Calculated properties

Crystal	Space group	Case	Functional	Remark	Result
PtBrCl	Cc	-	rev-vdW-DF2	-	cell volume per atom 25.2 A^3/atom
EuPb$_3$ intermetallic	P4/mmm	sheared by +3.6% between the [110] and [001] axes	r²SCAN	-	calculated E$_{gap}$ 0.00 eV
Mg$_3$CdS$_2$Se$_2$	Cmm2	+1.5% (001) biaxial strain	HSE06@PBE	-	calculated lowest direct band-gap energy E$_{dir}$ 3.145 eV
ordered Sn$_{0.125}$Si$_{0.875}$C	P3m1	-	PBE	-	m$_h$* (harmonic average over directions) 0.618 m_0
Mo$_2$WS$_4$Se$_2$	P3m1	uniaxially strained by +0.75% along [1-100]	PBE0@PBE	-	calculated lowest direct band-gap energy E$_{dir}$ 2.267 eV
ordered Si$_{0.25}$Ge$_{0.75}$C	P-43m	+2% strain along the [001] axis, no transverse cell relaxation	PBE0@PBE	-	calculated lowest direct band-gap energy E$_{dir}$ 3.022 eV
Co$_3$PdPt$_2$ intermetallic	P3m1	-	MACE-MPA-0 (machine-learned potential)	without LO-TO splitting	maximum zone-center phonon frequency (no LO-TO splitting) 247 cm^-1
ordered InSe$_{0.5}$S$_{0.5}$	-	nanosheet, both in-plane lattice constants changed by +2.4%	PBEsol	-	calculated E$_{gap}$ 1.38 eV
Li$_2$CoMn$_3$O$_8$ (lithium cobalt manganese oxide)	R3m	+1% biaxial strain in (0001), no Poisson relaxation	BLYP+U	-	largest local spin magnetic moment μ$_{spin}$ 2.998 Bohr magnetons
ordered Sn$_{0.2}$Si$_{0.8}$	R-3m	same cell size and shape as GeSi$_4$	PBE	-	average nearest-neighbor distance ⟨d$_{NN}$⟩ 2.335 angstrom; average Sn-site bond length (4 nearest neighbors) 2.479 angstrom
Li$_2$PdS$_2$ (lithium palladium sulfide)	Immm	-	r²SCAN	-	softest optical mode frequency at q = 0 (negative if unstable) 87.78 cm^-1
ordered Sn$_{0.5}$Ge$_{0.5}$	F222	-	PBEsol	-	a 3.039 angstrom; cell length b 7.617 angstrom; unit-cell edge length c 23.52 angstrom; ρ 7.002 g/cm3; average nearest-neighbor distance ⟨d$_{NN}$⟩ 2.777 angstrom; d$_{min}$(Sn–first shell) 2.834 angstrom
BiTeF	P6$_3$mc	-	HSE06	-	calculated E$_{gap}$ 1.39 eV
ordered Cd$_{0.25}$Zn$_{0.75}$Te	P3m1	uniaxially strained by +0.5% along [0001]	PBE+D4	-	calculated E$_{gap}$ 0.89 eV
B1 InAs	-	-	PBE+SOC	-	electronic density of states near the Fermi level (within about 0.2 eV) 0.560 states/eV per atom; mean magnitude of the group velocity on the Fermi surface 8.111 10⁵ m/s
ordered Mo$_{0.875}$W$_{0.125}$	Im-3m	-	SevenNet-0 (machine-learned potential)	-	cell volume per atom 16.0 A^3/atom